YZn2Ge in P4/mmm was studied in PBEsol, where its bulk modulus equals 81 GPa.

In1 La1 S2 in Amm2, orthorhombic was studied in PET-OMAD-S (machine-learned potential), where its bulk modulus equals 56 GPa.

Within HSE06, HfPtPdAu in I-4m2 is found to have a bulk modulus of 201 GPa.

Within PET-MAD-S 1.6+D3(BJ) (machine-learned potential), Cd2 Hg3 Mg1 Te6 in P3m1, trigonal is found to have a bulk modulus of 40 GPa.

Al1 La2 Si2 in Immm, orthorhombic was studied in PET-OMat-S (machine-learned potential), where its bulk modulus equals 67 GPa.

Within PET-OMAD-S (machine-learned potential), Au1 Nb3 in Pm-3n, cubic is found to have a bulk modulus of 178 GPa.

Hg6S2SeTe3 in P3m1 was studied in PBEsol, where its bulk modulus equals 47 GPa.

Within SevenNet-0 (machine-learned potential), S1 Ti3 in R-3c, rhombohedral (remark: doubtful: it relaxed to a cell whose proportions differ from the given one's by over 8%) is found to have a bulk modulus of 106 GPa.

Ag4 S5 Se3 Si2 Zn2 in P1, triclinic was studied in r2SCAN, where its bulk modulus equals 62 GPa.

Ca2ZnIn3 in Cm was studied in SevenNet-0 (machine-learned potential), where its bulk modulus equals 38 GPa.

Ga4Bi2AsSb in P3m1 was studied in MACE-MPA-0 (machine-learned potential), where its bulk modulus equals 45 GPa.

Within PET-OMat-S (machine-learned potential), NbLiCu4 in F-43m is found to have a bulk modulus of 113 GPa.

Na2ThCl6 in P-31m was studied in vdW-DF2, where its bulk modulus equals 14 GPa.

Within PET-OMat-S (machine-learned potential), Cr7Ge in Pm-3 is found to have a bulk modulus of 219 GPa.

Ag2 In1 Ta1 in P4mm, tetragonal was studied in PBEsol, where its bulk modulus equals 133 GPa.

Within PET-MAD-S 1.6 (machine-learned potential), Ag1 Ba2 I6 Tl1 in R3, rhombohedral is found to have a bulk modulus of 17 GPa.

As4 Sb2 Y3 Zr3 in P-1, triclinic was studied in PET-MAD-S 1.6 (machine-learned potential), where its bulk modulus equals 87 GPa.

Within r2SCAN, Bi1 Ca1 Mg2 N1 in P4/mmm, tetragonal is found to have a bulk modulus of 72 GPa.

CoIn2 in I4/mcm was studied in r2SCAN (remark: doubtful), where its bulk modulus equals 101 GPa.

Within PBEsol, SrZrP2O8 in C2/m is found to have a bulk modulus of 63 GPa.

Within PBEsol, Ag2CdGeS3Se in Cm is found to have a bulk modulus of 62 GPa.

Within MACE-MPA-0 (machine-learned potential), ZrVW in P4/nmm is found to have a bulk modulus of 146 GPa.

Mo3 Nb2 Ti1 in Cmm2, orthorhombic was studied in PBEsol, where its bulk modulus equals 207 GPa.

Within PBEsol, Ag2 Hg1 S2 Se2 Si1 in Fmm2, orthorhombic is found to have a bulk modulus of 61 GPa.

Within HSE06, Al1 Co2 Ge2 in P-3m1, trigonal is found to have a bulk modulus of 157 GPa.

Within PET-OMAD-S (machine-learned potential), Mg1 Pd2 V1 in P4/mmm, tetragonal is found to have a bulk modulus of 141 GPa.

Ca1 O6 Sn1 W1 in P312, trigonal was studied in MACE-MPA-0 (machine-learned potential), where its bulk modulus equals 100 GPa.

S8 Sn3 Zr1 in R-3m, rhombohedral was studied in HSE06+D3(BJ), where its bulk modulus equals 42 GPa.

Sr2Ir3Cu in R-3m was studied in PBEsol, where its bulk modulus equals 138 GPa.

Cu2 Ir2 Mo3 W1 in C222, orthorhombic was studied in PBEsol, where its bulk modulus equals 284 GPa.

Within r2SCAN, dialuminum trisulfide in Imm2, orthorhombic is found to have a bulk modulus of 36 GPa.

Within MACE-MPA-0+D3(BJ) (machine-learned potential), Ca1 Mg1 O6 Sn2 in Imm2, orthorhombic is found to have a bulk modulus of 165 GPa.